[r2SCAN] ScBiSb₂S₃Te₃ (space group #6) (remark: doubtful: it includes the strain energy of another functional's geometry): excess enthalpy over a mechanical mixture of Pm Bi₂Sb₂S₃Te₃ and Pm Sc₂Sb₂S₃Te₃ = -9.257 meV per atom